{"formula": "Mo substituting for Al at the Σ5 (210)[001] symmetric tilt grain boundary in L12 Al₃Sc", "case": "solute coverage 0.89 atoms/nm²", "xc": "r2SCAN + Landauer transport", "remark": "this method missed its lab check on pure metals' clean boundaries; may not be converged", "specific resistance added to the clean boundary's [fΩ m²]": 0.57, "specific resistance [fΩ m²]": 2.11, "mean electron reflection probability [%]": 54.8, "Landauer conductance per area [×10¹⁵ S/m²]": 0.2602}
{"formula": "α-cristobalite SiO₂(101) surface with 4.9 single silanol groups per nm²", "case": "gain peak (mostly the O-H stretch of weakly hydrogen-bonded OH bonded to Si; the 4th highest in wavenumber of 4 such) in the infrared difference spectrum (after less before, reacting groups only, field normal to the surface, 20 cm-1 line width) of the step O-H* + MoOCl4 → O-MoOCl3* + HCl, 1.6 nm² supercell", "xc": "r2SCAN+rVV10", "remark": "not checked against measurements; the product may have lower forms", "infrared intensity gained (per cell, as that of one line of the same height) [km/mol]": 120}
{"formula": "t-ZrO₂", "case": "argon interstitial, Δμ_i = 0 for all elements, relative to the elemental phases", "xc": "rev-vdW-DF2 with HSE06 band edges", "remark": "a lower state may be missing; not checked against measurements", "formation energy with Fermi level in mid gap [eV]": 7.09, "most stable charge with Fermi level in mid gap [e]": 0.00}
{"formula": "W self-diffusion along the Σ5 (310)[001] symmetric tilt grain boundary in bcc W", "xc": "RPBE", "remark": "the same calculation in r2SCAN missed its lab check", "activation energy including any defect formation (along [001]) [eV]": 3.10, "activation energy including any defect formation (along [1-30]) [eV]": 3.70, "activation energy in the easiest direction minus the bulk's [eV]": -1.78}
{"formula": "Ga(NH₂) → Ga + NH₂ (gas phase)", "xc": "CCSD(T)//ωB97X-D3(BJ)", "remark": "not checked against measurements", "bond dissociation energy at 0 K [eV]": 3.69}
{"formula": "bare TiN(100) slab", "case": "reaction RuCp2 → C10H9Ru* + H* (by C-H scission, with the H going to the surface's N; RuCp2 = bis(cyclopentadienyl)ruthenium), 10 Pa gas pressure, 1.16 nm² cell", "xc": "transition-state theory on rev-vdW-DF2//r2SCAN+rVV10", "remark": "this method missed its lab check on sticking probabilities; with estimated vibrations", "log10 of the rate constant of the reaction from the adsorbed state in s⁻¹ (250 °C)": 4.0}
{"formula": "intermediate in the aqueous oxidation of the Si-Si bond of SiH2(OH)-SiF3 (a cluster model of silicon) by HO2⁻", "case": "3 further explicit waters, etchant at 1 mol/L, multistep oxidation; at this point: with the bond whole", "xc": "ωB97M-V/SMD//B3LYP-D4", "Si-Si Wiberg bond order (bond to the leaving group)": 0.83, "intrinsic atomic orbital charge on the central Si [e]": 0.72, "intrinsic atomic orbital charge on the leaving Si [e]": 1.62}
{"formula": "free pair of neutral molybdenum and osmium atoms", "case": "unrestricted formalism, lowest electronic state obtained", "xc": "scalar-relativistic r2SCAN", "expectation value of S² (0.8 Å apart)": 2.38, "expectation value of S² (0.9 Å apart)": 2.09, "expectation value of S² (1 Å apart)": 2.05, "expectation value of S² (1.1 Å apart)": 2.04, "expectation value of S² (1.2 Å apart)": 1.04, "expectation value of S² (1.3 Å apart)": 2.01}
{"formula": "amorphous InGaZnO₄ with a low mass density of 5.53 g cm⁻³", "case": "Zn atom (bonded to 4 O at 1.91 to 2.03 Å), melt-quench model no. 8, without defects", "xc": "r2SCAN with semicore states", "remark": "such values missed their lab check; a learned potential made the glass", "quadrupole coupling C_Q of ⁶⁷Zn [MHz]": -17.7}
{"formula": "gaseous TiCl(OH)3", "case": "name: chlorotrihydroxotitanium", "xc": "CCSD(T)//ωB97X-D3(BJ)", "remark": "not checked against measurements", "vertical ionization energy [eV]": 11.07, "adiabatic ionization energy [eV]": 10.59, "vertical electron affinity [eV]": 0.04, "adiabatic electron affinity [eV]": 1.07}
{"formula": "ordered Ga₀.₁₂₅Al₀.₈₇₅N", "sg": "Cm", "case": "tungsten on the gallium site, chemically ordered alloy", "xc": "HSE", "remark": "spin-orbit coupling matters here, and is left out; less sure for a partly filled d or f shell; the host's gap may be too narrow", "transition level above valence band (0/-1) [eV]": 4.65, "transition level below conduction band (0/-1) [eV]": 0.58}
{"formula": "the aqueous cleavage of the Ge-S bond of GeH2(OH)-SGeH3 (a cluster model of GeS2) by HF", "case": "3 further explicit waters, etchant at 1 mol/L, associative path", "xc": "PBE0-D3(BJ)/SMD//B3LYP-D4", "remark": "this method missed its lab check", "Gibbs energy of the reactant complex relative to the separated reactants (25 °C) [kJ/mol]": 17.2, "Gibbs energy of the first transition state relative to the separated reactants (Ge-F forms and 2 H transfers, 25 °C) [kJ/mol]": 52.7, "Gibbs energy of the intermediate relative to the separated reactants (adduct, 25 °C) [kJ/mol]": 52.1, "Gibbs energy of the second transition state relative to the separated reactants (Ge-S breaks and H transfer, 25 °C) [kJ/mol]": 67.1, "Gibbs energy of the product complex relative to the separated reactants (25 °C) [kJ/mol]": 40.9}